Computed values

- low quartz (silica), defect pair of a zirconium atom occupying a silicon lattice site and interstitial fluorine, charge 0, spin 1/2, about C1 symmetry, nucleus: Si with 4 O at 1.60 to 1.62 Å, 4.58 Å from the atom with the most spin: PBEsol on HSE06 geometries (remark: the isotropic part lacks core polarization) isotropic hyperfine interaction with the ²⁹Si nucleus 1.40 MHz, ²⁹Si anisotropic HFCC A_aniso (A∥ = A_iso + 2A_aniso) -0.28 MHz
- amorphous In-Ga-O with In:Ga = 1:5, Ga atom (bonded to 4 O; 2.32 Å from the defect) at interstitial H (charge +1; as a hydroxyl; nearest metals Ga at 2.3 Å, Ga at 2.5 Å, In at 2.8 Å, Ga at 2.8 Å and In at 3.3 Å): DFT (r2SCAN) (remark: such values missed their lab check; a learned potential made the glass; includes a lasting rearrangement of the glass) ⁷¹Ga NMR quadrupolar coupling parameter C_Q -16.3 MHz, electric-field-gradient (EFG) asymmetry η 0.53
- initially bare β-Si3N4(10-10), then modified (added HF: 6.8 per nm²), recoil ejection of SiF2 from the surface, kick along the outward normal to the group SiF2 as a whole, which has 2 Si-N bonds to the surface and whose Si lies 2.26 Å below the highest atom, 1.32 nm² cell at 0 K: RPBE on r²SCAN geometries (remark: not checked against measurements) unrelaxed binding energy of SiF2 (cost of removal as a neutral unit, all atoms fixed) 6.95 eV
- 4H-silicon carbide [P6_3mc], defect pair of an aluminum atom occupying a silicon lattice site and an oxygen atom occupying a carbon lattice site, 4H polytype, charge +1, on the Si site with 4 C at 1.88 to 1.89 Å and the C site with 4 Si at 1.88 to 1.90 Å, atom: O with 3 Si at 1.95 to 1.97 Å and 1 Al at 2.07 Å, part of the defect: PBEsol ΔSCF on r²SCAN geometries (remark: such values missed their lab check) O 1s BE shift referenced to the oxygen-on-carbon defect with charge +2 -0.38 eV
- bare Cu(110), N atom (in NH2; bonded to 2 H, and to 2 Cu of the surface) of the adsorbed product of the step NH3 → NH2* + H* (NH3 dissociates at a bond to H), coverage 0.93 per nm²: RPBE ΔSCF on r²SCAN+rVV10 geometries (remark: the product may have lower forms) EB(N 1s) (EF = 0, calibrated to one experimental line) 397.63 eV
- amorphous-phase HfO2, θ(F) = 6.7 nm⁻², etch step *HfF4 + HF(g) → *HfF4-F + H (on 1 O), where F is shared with Hf (HF splitting its H-F bond), initial Hf site coordination: 3 O at 1.96/2.03/2.03 Å + 4 F at 2.16/2.18/2.25/2.43 Å, A_cell = 1.19 nm²: r²SCAN+rVV10 (remark: one patch of a glass that a learned potential made; one site of one small amorphous model; the saddle covers only a later part of the step; the surface is metastable, as it has a lower form) interatomic Hf-F distance in the activated complex (bond made by the reaction) 2.89 Å, F-H separation at the saddle point (bond broken in the reaction) 1.51 Å, minimum possible magnitude of the TS imaginary frequency 80 cm⁻¹
- SiH2N(C(CH3)(NCH3))(CH3) adsorbate on Co–Si-terminated CoSi2(110): rev-vdW-DF2 Bader charge on the adsorbate (net) -1.09 e, ΔΦ upon adsorption (1 adsorbate per 1.21 nm²) -0.78 eV, highest harmonic wavenumber of the adsorbate 3002 cm⁻¹
- bare Co(0001) surface, ordered monolayer of the thiol C12H10S (R-SH → RS* + ½ H2, R = biphenyl-4-yl), packing density 3.17 molecules/nm², 1 per supercell: BEEF-vdW on rev-vdW-DF2 geometries (remark: not checked against measurements) average reaction energy per adsorbate (uncoated surface and gas as reference, negative = favourable) -1.65 eV, work function Φ of the uncoated substrate 5.14 eV
- clean GaP(110) surface, etch step SOCl2(g) → Cl (on 1 Ga) + SOCl (on 1 P) (SOCl2 breaking its S-Cl bond), surface unit cell of 1.25 nm²: RPBE//r²SCAN+rVV10 (remark: not checked against measurements) reactant adsorption energy before reaction (negative means binding) 0.19 eV, reaction energy from the separated reactants to the product -0.66 eV
- fluorinated bixbyite Y2O3(111), with 3.1 bridging F per nm², C atom (in C5HF6O2; bonded to 3 F and C; C-F 1.33 to 1.38 Å, C-C 1.53 Å) of reacted hexafluoroacetylacetone (enol) (split into C5HF6O2 (on Y) and H (on O)), coverage 0.52 per nm²: PBEsol ΔSCF on r²SCAN+rVV10 geometries (remark: its lab check passed, but had no case like this; other products may be lower; less sure, as electrons probably drifted into a level that the hole pulls down) C 1s BE (vs. E_vac of the adsorbate-free surface, one-point calibration to experiment) 297.45 eV
- loss of one O atom from adsorbed HCOOH to the Mo(110) surface, leaving CHOH* and O*, at a CO precoverage of 7.1 per nm², 1.12 nm² surface supercell: harmonic transition-state theory on r²SCAN+rVV10//rev-vdW-DF2 (remark: the same calculation in rev-vdW-DF2 missed its lab check on clean surfaces' barriers; the barrier may be far too high, as the top wasn't joined to the reactant; any barrier to entering the layer is left out; no saddle, as the path falls straight to the products) log10 of the probability of reaction per impinging gas molecule at 300 °C, provided the layer does not block it 0.0
- non-crystalline In–Ga–Zn oxide with [In]:[Ga]:[Zn] = 3:1:1, In atom (bonded to 5 O at 2.12 to 2.22 Å), defect-free quenched configuration #5: DFT (r2SCAN) (remark: such values missed their lab check, which had only other elements; a learned potential made the glass) C_Q (e²qQ/h) of ¹¹⁵In -197 MHz, electric-field-gradient (EFG) asymmetry η 0.57
- reaction Zr(CH3)2Cp2* → Zr(CH3)2(Cp)* + (Cp)* on Al-terminated D023-ZrAl3(110): rev-vdW-DF2 (remark: the barrier may be far too high, as the path may not begin at the reactant's lowest pose; the saddle is mainly another motion than the bond's breaking) Zr–C distance in the transition state, breaking bond 2.41 Å, rigid-slab imaginary frequency at the first-order saddle point, given as a positive number 84 cm⁻¹, net charge on the adsorbate at the saddle point (Bader partitioning) -0.78 e, zero-point energy correction to the forward activation energy -0.07 eV
- F on S's site beside a vacancy of S in the same plane in free-standing monolayer 2H-WS2: r²SCAN+rVV10+SOC (remark: such values missed their lab check) charge-state transition level (+1/0) referenced to the VBM 0.54 eV, charge-state transition level (+1/0) under the CBM 1.17 eV, ε(+1/0) vs. vacuum -5.18 eV, charge-state transition level (0/-1) referenced to the VBM 1.52 eV, charge-state transition level (0/-1) under the CBM 0.19 eV, ε(0/-1) vs. vacuum -4.21 eV
- interstitial H in amorphous In-Ta-O with an In/Ta atomic ratio of 5/1, In–H configuration (1.71 Å), 2.25 Å between H and the closest O, charge state q = -1: DFT (r2SCAN) (remark: a learned potential made the glass; this method's wavenumbers just missed their lab check) top harmonic frequency among the H vibrations 1830 cm⁻¹, net charge on H by Bader partitioning -0.34 e
- cubic BN (F-43m) containing 2.7×10²¹ cm⁻³ substitutional S on N sites (3.12% site fraction), regularly spaced neutral dopants, constrained to the pristine r2SCAN cell, no SO coupling: DFT (r2SCAN) (remark: not checked against measurements) Fermi-surface band velocity as a fraction of the undoped band's, corrected for folding by the dopant superlattice 0.96, spectral weight of the band crossing EF after unfolding 95 %, relative S weight in the band's Fermi-surface states 8.2 %, contribution of the replaced host atom to the band at the Fermi surface before doping 1.2 %